We ran r²SCAN+rVV10 on germanium-doped Hf0.5Zr0.5O2 in the polar Pca2_1 phase, Ge on 6.25% of cation sites (ε = +2% (biaxial), (111) film, Hf15Zr15Ge2O64 SQS supercell, uniform P reversal, spacer and polar layers trading places) and found that its mean displacement of the anion sublattice relative to the cation sublattice is 0.411 angstrom and its effective charge per anion over the polarization reversal path is -1.91 e.

We ran ωB97M-V//ωB97X-D3(BJ) on ScF3⁻(g) → ScF2⁻(g) + F(g) (remark: not checked against measurements) and found that its D(0 K) is 6.58 eV.

When an O atom (neighbours Ga at 1.85 Å (which has 4 O), Zn at 2.04 Å (5 O), In at 2.10 Å (6 O); 3.09 Å from the defect) at an O vacancy holding one H (charge -1; as H on metal; the missing O was bonded to 2 In, 1 Ga and 1 Zn; nearest metals Zn at 1.6 Å, In at 2.0 Å, In at 2.7 Å, Ga at 3.3 Å and Zn at 3.4 Å) in amorphous InGaZnO4 of low density (5.53 g/cm³) is calculated with LAK on r²SCAN geometries (remark: such values missed their lab check; a learned potential made the glass; metals trap two of the electrons, and in HSE06 such forms are almost never as stable as charge +1; includes a lasting rearrangement of the glass), the ¹⁷O quadrupole coupling C_Q (eQV_zz/h) is 3.71 MHz and the asymmetry parameter of the nuclear quadrupole interaction is 0.53.

We ran ωB97M-V//ωB97X-D3(BJ) on the gas-phase dissociation MoBr(CO)3⁺ → MoBr(CO)2 + CO⁺ (remark: not checked against measurements; a ground state's spin is unsure) and found that its D(0 K) is 7.78 eV.

We ran PBEsol ΔSCF on r²SCAN+rVV10 geometries on a C atom (in CH3Al; bonded to 3 H and Al) of reacted AlMe3 (split into CH3Al (on Co and Si) and 2 × CH3 (on Si)) on adsorbate-free (111) surface of CoSi2 with Si/Co/Si as its top three atomic layers (surface coverage 0.91 nm⁻²) (remark: not checked against measurements; other products may be lower) and found that its shift in C 1s binding energy from that of C bonded to 3 H and Al in gaseous trimethylaluminum (TMA), after adding the surface's pre-adsorption work function is -1.11 eV.

We ran rev-vdW-DF2 on gaseous W2Cl8O2, the dimer of WOCl4 (from the crystal with space group I4, 1 formula unit per primitive cell) and found that its total dipole moment is 4.12 D and its lowest harmonic frequency is 6 cm-1.

We ran HSE06 on P21/c monoclinic HfO2 with 12.5% La and 6.25% Ge cation-site substitution and 3.12% compensating O-site vacancies (stress-free, Hf26La4Ge2O62 SQS supercell, one configuration) (remark: not checked against measurements; the monoclinic phase is strongly distorted) and found that its one third of the trace of the optical dielectric tensor is 4.20.

When an In atom (bonded to 6 O at 2.12 to 2.39 Å) in a-InGaO (In:Ga = 1:1) (quenched structure 2, no defects) is calculated with r²SCAN with semicore states (remark: such values missed their lab check, which had only other elements; a learned potential made the glass; the sign means little, as η is near 1), the ¹¹⁵In quadrupolar coupling constant C_Q is 226 MHz.

When the gas-phase ion-pair formation e⁻ + Ir(OH)3 → Ir(OH)2⁺ + OH⁻ + e⁻ is calculated with CCSD(T)//ωB97X-D3(BJ) (remark: not checked against measurements; includes a large, rough spin-orbit shift), the minimum energy thermochemically required for the reaction at 0 K is 9.92 eV.

When an O vacancy near the interface of nitrided SiO2 on the polar faces of 4H-SiC (0.4 Å into the amorphous SiO2 from interface 1, the Si face, (0001), of 4H-SiC against nitrided SiO2, total charge 0, reaction: Si-Si + H2 → Si-H + H-Si) is calculated with r²SCAN+rVV10 + transition-state theory with a kT/h prefactor (remark: one path at one site in one model; may include a change elsewhere in the stack; not checked against measurements), the common logarithm of the forward rate coefficient in s⁻¹, with zero-point correction, at 125 °C is -10.7, the common logarithm of the forward rate coefficient in s⁻¹, with zero-point correction, at 400 °C is -0.8, the log10 of the reverse-reaction rate per second with zero-point vibrational energy correction, 125 °C is -13.2 and the log10 of the reverse-reaction rate per second with zero-point vibrational energy correction, 400 °C is -2.3.

We ran rev-vdW-DF2 on the band of the C-H stretch of CH3 bonded to N (the higher in wavenumber of 2 such; 2 modes per cell) at the reacting site before the step NMe2* + H* → HNMe2 (earlier: HNMe2 dissociates at a bond to H) on bare ruthenium (0001) substrate (lateral cell size 1.0 nm²) and found that its mean bond distance of the stretching bonds is 1.108 angstrom.

We ran PBE0-D3(BJ)//ωB97X-D3(BJ) on the gas-phase dissociation BCl2(NEtMe) → BCl(NEtMe) + Cl (remark: not checked against measurements) and found that its bond dissociation energy D_0 is 5.07 eV.

We ran r²SCAN-D4/SMD//B3LYP-D4 on the aqueous cleavage of the B-O bond of B(OH)2-OSi(OH)3 (a cluster model of borosilicate glass) by H3PO4 with H3O⁺ (3 further explicit waters, etchant at 1 mol/L, its parts already together, associative path) (remark: this method missed its lab check; in ωB97M-V/SMD it lies below a neighboring minimum, so is no barrier from that side) and found that its Gibbs free energy change from the isolated reactants to the second transition state (hydrogen transfer) at 25 °C is 39.9 kJ/mol and its ΔG(TS3, B–O cleavage) vs. separated reactants at 25 °C is 46.6 kJ/mol.

We ran r²SCAN+rVV10 on a short-circuited Hf(0001)/HfO2(001)/Hf(0001) capacitor with a polar Pca2_1 film (8 cation planes thick, hcp Hf strained to fit the film, abrupt single-domain model, polarization counted from cubic fluorite, at the interface that the polarization points toward) (remark: not checked against measurements; the electrode is strained by up to 5.6%) and found that its film–electrode spacing, measured from the outermost cations to the first electrode plane is 2.65 angstrom, its electrode rumpling (first atomic layer) is 0.67 angstrom, its area-normalized Bader charge of the adjacent half-electrode is 2.48 e/nm², its mean Bader charge on the outermost oxygen atoms of the film is -1.37 e and its signed distance from the film's outermost cation plane to its outermost oxygen atom (outward positive) is 1.25 angstrom.

We ran r²SCAN + Boltzmann transport with a constant mean free path on In9 Ni4 Y11 in Cmmm, No. 65 (after r2SCAN structural relaxation, unit cell with c < a < b) (remark: this method missed its lab check; the mean Hall coefficient's sign depends on the scattering that is assumed; the bands' parts of the mean Hall coefficient nearly cancel, so unequal scattering could change even its sign; so anisotropic that a polycrystal's value can lie far from the mean) and found that its ordinary RH (B ∥ a, B → 0, 295 K) is -4.92 ×10⁻¹⁰ m³/C, its weak-field ordinary Hall coefficient at 295 K with the magnetic field along the b axis is -3.82 ×10⁻¹⁰ m³/C, its ordinary part of the weak-field Hall coefficient at 295 K for H//c (RH < 0 if electron-like) is 19.1 ×10⁻¹⁰ m³/C and its orientation-averaged normal Hall coefficient at 295 K (low field, negative for n-type conduction) is 3.45 ×10⁻¹⁰ m³/C.

We ran RPBE-D3//r²SCAN+rVV10 on SnF4 on hydroxylated α-Al2O3(0001) with 15.3 bridging OH per nm² (coverage 0.73 per nm², reacted: split into SnOHF3 (with OH from the surface, on O) and F (on Al), 1 Sn-F bond opened) (remark: not checked against measurements; other products may be lower) and found that its energy of reactive adsorption from the gas phase, negative for exothermic adsorption is -1.98 eV.

When the reaction of H3O⁺(aq) with the GaAs model cluster Ga(OH)2(H2O)-AsH2 that hydrolyzes the Ga–As bond (reactants plus 2 explicit H2O, etchant conc. 1 M, hydrolysis route) is calculated with PBE0-D3(BJ)/SMD//B3LYP-D4 (remark: this method missed its lab check; the metal has fewer neighbors than in many solids, so may react far more easily than its film; the metal may hold too few waters; ωB97M-V's barriers on metals are below measured ones), the overall free-energy barrier ΔG‡ (25 °C, largest climb from the reactants or any earlier minimum) is 62.4 kJ/mol and the log10(k_Eyring/s⁻¹) per bond at 25 °C with 1 mol/L etchant is 1.9.

We ran r²SCAN+rVV10 on rev-vdW-DF2 geometries on one Al atom on a free-standing pristine TaS2 monolayer with the trigonal prismatic 1H structure (remark: this method missed its lab check; noisy, as this method makes the sheet falsely magnetic) and found that its Eb at the lowest-energy site, relative to the free atom (positive = bound) is 3.40 eV and its transition-state energy relative to the isolated atom, for passage through the sheet is 0.09 eV.

We ran ωB97X-D3(BJ) on gaseous AlH(NEt2) (name: (diethylamido)hydridoaluminium) and found that its Al Hirshfeld charge is 0.31 e, its Hirshfeld net atomic charge of the lone H substituent at the central Al is -0.16 e, its Hirshfeld partial charge on the diethylamino group is -0.16 e, its unpaired spin population on aluminum from Hirshfeld analysis is 0.79, its Hirshfeld spin population on the terminal H atom bonded to the central Al is 0.11 and its Hirshfeld spin population of the diethylamido group is 0.11.

When the SnS-type SnSe monolayer (uniaxial strain ε = -2% (armchair), other in-plane axis fixed, optimized from a polar initial guess) is calculated with PBEsol (remark: not checked against measurements; it has no polar well), the lattice parameter (armchair) is 4.152 angstrom, the zigzag-direction cell parameter is 4.237 angstrom, the thickness between the outermost atomic planes is 2.72 angstrom, the cation off-centering along the armchair direction is -0.001 angstrom, the armchair 2D stress σac (positive = tensile) is -1.12 N/m and the zigzag component of the 2D stress (tension taken as positive) is -0.67 N/m.

We ran harmonic transition-state theory on r²SCAN+rVV10//rev-vdW-DF2 on the dissociation of adsorbed AlFI3 into adsorbed AlI3 and F on the Al/Ir-terminated IrAl(110) surface (remark: the same calculation in rev-vdW-DF2 missed its lab check on barriers; a bond is so stretched that an adsorbate may be little more than its pieces; the barrier may be far too high, as the path may not begin at the reactant's lowest pose; only an estimate, as no saddle converged) and found that its log10(kf/s⁻¹) at 200 °C is -6.9, its log10(kf/s⁻¹) at 300 °C is -3.5 and its log10(kf/s⁻¹) at 400 °C is -1.1.

We ran LAK ΔSCF on r²SCAN geometries on a Zn atom (neighbours O at 1.94, 1.97 and 1.99 Å; H at 1.70 Å; nearest metal In at 2.97 Å; 1.7 Å from the defect) at an O vacancy holding one H (charge +1; as H on metal; the missing O was bonded to 1 In, 1 Ga and 2 Zn; nearest metals Zn at 1.8 Å, Zn at 2.1 Å, In at 2.5 Å, Ga at 2.9 Å and Zn at 3.4 Å) in a-InGaZnO (In:Ga:Zn = 4:2:3) (remark: not checked against measurements; a learned potential made the glass; without the cell's charged background, about 0.2 eV higher per unit of positive charge) and found that its ΔBE(Zn 2p) relative to the Zn mean in the defect-free film is 0.28 eV.

When P substituting for Ru at the Σ5 (310)[001] symmetric tilt grain boundary in CsCl-type RuAl (1.18 solute atoms per nm²) is calculated with PBEsol (remark: not checked against measurements), the E_seg at the most stable site vs. the same site type in bulk RuAl (negative if bound) is -2.33 eV.

We ran rev-vdW-DF2 with HSE06 band edges on chlorine substituting for nitrogen in Al7 B1 N8 in Cm, No. 8 (chemically ordered alloy, host site 2a with 1 B/3 Al coordination, d_avg = 1.83 Å, Δμ = 0 relative to the pure elements) (remark: a lower state may be missing; not checked against measurements) and found that its energy of defect formation with the Fermi level at the gap centre is 2.78 eV and its energetically most favorable charge state, Fermi level halfway between VBM and CBM is 2 e.

We ran PBEsol on a hydrogen interstitial in monoclinic gallium oxide (q = +1) (remark: rough, as an atom is too loosely held to be harmonic) and found that its minimum principal value of the onsite force-constant tensor Φii of the hydrogen atom is 4.1 eV/Å², its on-site IFC of H (intermediate axis) is 7.1 eV/Å² and its on-site spring constant k_max of hydrogen in the direction of greatest stiffness is 7.4 eV/Å².

We ran r²SCAN+rVV10//rev-vdW-DF2 on H loss from cyclo[CCH(O)CH2CH2CCHCH2CH]* to the surface, giving cyclo[CCH(O)CH2CH2CCHCHCH]* + H*, on Rh(111) (remark: the same calculation in rev-vdW-DF2 missed its lab check; the slab's lower magnetic state isn't used) and found that its forward activation barrier from the adsorbed reactant is 0.51 eV.

When an O atom (bonded to 1 Ga and 3 Zn; 2.81 Å from the defect) at interstitial H (charge -1; as H on metal; nearest metals Ga at 1.5 Å, Ga at 2.3 Å, Zn at 2.5 Å, Zn at 3.0 Å and Ga at 3.1 Å) in a-InGaZnO (In:Ga:Zn = 1:1:4) is calculated with HSE06 on r²SCAN geometries (remark: such values missed their lab check; a learned potential made the glass; usually not the lowest form at this charge), the ¹⁷O quadrupole coupling C_Q (eQV_zz/h) is -2.40 MHz.

We ran PBE0-D3(BJ)//ωB97X-D3(BJ) on the gas-phase dissociative ionization e⁻ + TiCpH2 → TiCpH⁺ + H + 2 e⁻ (remark: not checked against measurements) and found that its minimum energy thermochemically required for the reaction at 0 K is 8.89 eV.

When adsorbed cyclo-CH2CH2CH2CHCH on the (111) surface of copper is calculated with RPBE//rev-vdW-DF2 (remark: the same calculation in rev-vdW-DF2 missed its lab check), the adsorption energy E_ads (negative = bound) is 0.44 eV and the formation energy (reference species: CH4(g), H2(g)) is 5.81 eV.

When Ga on N's site in wurtzite GaN in P63mc (net spin 2 μB at charge 0 and 1 μB at charge -1) is calculated with HISS (remark: such values missed their lab check), the E_rel (q = 0, from the q = -1 geometry) is 0.59 eV, the HR factor, q = 0, starting at the q = -1 geometry is 14, the accepting-mode phonon energy ħΩ for charge state 0, along the 0/-1 configuration coordinate is 35 meV, the E_rel (q = -1, from the q = 0 geometry) is 0.59 eV, the HR factor, q = -1, starting at the q = 0 geometry is 14 and the accepting-mode phonon energy ħΩ for charge state -1, along the 0/-1 configuration coordinate is 35 meV.

When a rutile cell of 8 TiO2 formula units with 1 Ti replaced with Y and 1 Li inserted interstitially (lowest-energy arrangement identified, zero stress, space group P1, ideal rutile cell setting with a ≤ b) is calculated with r²SCAN+rVV10 (remark: this method missed its lab check; the cell is polar, so this may be a frozen ferroelectric's response; undoped rutile TiO2 comes out much too soft), the frequency of the a-polarised soft phonon is 200 cm-1, the frequency of the soft mode polarized along b is 200 cm-1, the frequency of the c-polarised soft phonon is 114 cm-1, the soft-mode fraction of the ionic dielectric constant along a is 0.34, the fractional soft-mode contribution to ε_ion along b is 0.37 and the fractional soft-mode contribution to ε_ion along c is 0.19.

We ran transition-state theory on rev-vdW-DF2//r²SCAN+rVV10 on the reaction [C2H3O2]* + Mo(C6H6)2 → [C2H3O2]Mo(C6H6)* + C6H6 at a full inhibitor layer of acetic acid (bound by AcOH → C2H3O2* + ½ H2; 7.4 per nm²) on W(110) (clean surface) (in-plane cell area 1.48 nm², pressure of the gas 10 Pa) (remark: not checked against measurements; a lower path may exist; from a constrained structure, not a true saddle; with estimated vibrations) and found that its Arrhenius activation energy of the reaction from the adsorbed state at 250 °C is 2.32 eV, its log k (base 10, k in s⁻¹) for the surface reaction from the adsorbed state at 250 °C is -10.4 and its log kb (base 10, backward reaction, s⁻¹) at 250 °C is 0.8.